{"compound": "WLuO4Cl (100) surface", "space_group": "P-1", "method": "r2SCAN", "remark": "perhaps lowered by a distortion", "surface energy per unit area [J m-2]": 0.7}
{"compound": "V2Ga5", "space_group": "P4/mbm", "system": "(110) surface", "method": "r2SCAN", "surface energy per unit area [J m-2]": 1.5}
{"compound": "Al13Ti5Hf2", "space_group": "P4/mmm", "method": "r2SCAN", "B_0 [GPa]": 114}
{"compound": "Ta5AuBiAg5Cs12Te20Se4 (001) surface", "space_group": "F222", "method": "r2SCAN", "remark": "perhaps lowered by a distortion", "surface energy per unit area [J m-2]": 0.1}
{"compound": "BeBa4O5", "space_group": "P21", "method": "r2SCAN", "formation energy [eV atom⁻¹]": -2.7}
{"compound": "Rh2BiTe3", "space_group": "Pc", "method": "PBEsol", "G-modulus [GPa]": 56, "elastic modulus [GPa]": 144}
{"compound": "WTa", "space_group": "Cmmm", "method": "r2SCAN+rVV10", "formation energy [eV atom⁻¹]": -0.1}
{"compound": "RhCu3La4O12", "space_group": "P21/c", "system": "neutral Cu vacancy (V_Cu), at the Cu-rich extreme", "method": "r2SCAN", "defect formation energy [eV]": 3.0}
{"compound": "inverse perovskite SnCa3O", "system": "F dopant on an O site (F_O)", "method": "a hydrogen-like model (on r2SCAN's band mass)", "remark": "a hydrogen-like estimate", "deepest defect transition level measured from the nearer of the VBM and CBM (HSE06) [eV]": 0.00, "ionisation energy of the F donor (E_CBM − E_D) from HSE06 [eV]": 0.00}
{"compound": "PtTlPb", "space_group": "F-43m", "system": "(110) surface", "method": "r2SCAN+rVV10", "workfunction [eV]": 4.2}
{"compound": "Ti6TaPd9", "space_group": "Fmmm", "method": "r2SCAN", "net magnetic moment μ [μ_B/atom]": 0.0}
{"compound": "AlBeScSiC3", "space_group": "P63mc", "method": "r2SCAN", "G-modulus [GPa]": 165, "elastic modulus [GPa]": 385}
{"compound": "Be4TeSe3", "space_group": "Pmn21", "method": "r2SCAN+rVV10", "theoretical density [g cm⁻³]": 4.53, "energy relative to the most stable decomposition products [meV per atom]": 30, "E_coh [eV atom⁻¹]": 4.06}
{"compound": "Os3Ru2V", "space_group": "P-62m", "method": "r2SCAN, from the Fermi surface", "directionally averaged Drude plasma energy [eV]": 5.37}
{"compound": "RuCuSr2O6", "space_group": "P4/mbm", "method": "r2SCAN", "V/N [Å³ per atom]": 12}
{"compound": "La2TmRu2", "space_group": "I4/mmm", "method": "r2SCAN", "V/N [Å³ per atom]": 22}
{"compound": "ZnGe4As6O24 (0001) surface", "space_group": "R-3", "method": "r2SCAN+rVV10", "VBM depth below vacuum (semi-local functional) [eV]": 8.67, "χ (semilocal DFT) [eV]": 5.19}
{"compound": "BiNi11TiZr35N12", "space_group": "Pmm2", "method": "r2SCAN", "B_0 [GPa]": 161}
{"compound": "ZrSi2N4", "space_group": "P-3m1", "method": "r2SCAN", "V/N [Å³ per atom]": 11}
{"compound": "SrCa2GeSe2S2", "space_group": "Cm", "method": "r2SCAN+rVV10", "net magnetic moment μ [μ_B/atom]": 0.0}
{"compound": "Na2Si2O5", "space_group": "Pccn", "method": "r2SCAN", "remark": "with most of the surface rearranged", "average surface energy γ_avg of the Wulff particle [J m-2]": 1.05, "dominant facet family's share of the equilibrium crystal shape (ECS) area [%]": 46, "Wulff shape flatness": 1.23, "Wulff shape elongation": 1.1, "equilibrium crystal shape (ECS) sphericity Ψ": 0.91, "formation energy ΔE_f for a 5 nm crystallite [eV atom⁻¹]": -2.594}
{"compound": "Zr16Np16C31", "space_group": "R3m", "system": "NM calculation", "method": "r2SCAN", "theoretical density [g cm⁻³]": 10.73, "E_coh [eV atom⁻¹]": 6.64, "electronic DOS g(E_F) [per eV per atom]": 1.633}
{"compound": "ZrCo2Ge", "space_group": "Pnma", "method": "r2SCAN", "largest atom-resolved magnetic moment [μ_B]": 1.27, "μ_0M [T]": 0.00, "magnitude of the spin polarization at the Fermi level [%]": 0.00, "E(lowest non-FM order) − E(FM) [meV per magnetic atom]": -51}
{"compound": "Pt2NiSi3 (021) surface", "space_group": "Pnma", "system": "NM calculation", "method": "r2SCAN", "workfunction [eV]": 4.9}
{"compound": "Ga4Cu2O7", "space_group": "C2/m", "method": "r2SCAN+U+rVV10", "G-modulus [GPa]": 64, "elastic modulus [GPa]": 173}
{"compound": "Sn6Mg2Li2Na2B9N9Se16", "space_group": "P-6m2", "method": "HSEsol", "computed smallest direct band-gap energy E_g,dir [eV]": 1.37, "theoretical density [g cm⁻³]": 4.38, "energy relative to the most stable decomposition products [meV per atom]": 18}
{"compound": "CaBiReO6", "space_group": "P21", "method": "r2SCAN", "theoretical density [g cm⁻³]": 6.44, "E_coh [eV atom⁻¹]": 5.25}
{"compound": "Fe7Co2", "space_group": "P-3m1", "system": "(0001) surface", "method": "r2SCAN", "surface energy per unit area [J m-2]": 2.8}
{"compound": "Au3CuSc4 (211) surface", "space_group": "Im-3m", "method": "r2SCAN", "surface energy per unit area [J m-2]": 1.4}
{"compound": "LuAlTe3", "space_group": "Pnma", "system": "neutral Te vacancy, Te-rich", "method": "HSE06+D3", "defect formation energy [eV]": 2.8}
{"compound": "K2PbI4", "space_group": "Cmmm", "method": "HSEsol", "V/N [Å³ per atom]": 48}
{"compound": "BiKTe2", "space_group": "C2/c", "method": "r2SCAN", "theoretical density [g cm⁻³]": 5.11, "energy relative to the most stable decomposition products [meV per atom]": 56, "E_coh [eV atom⁻¹]": 2.60}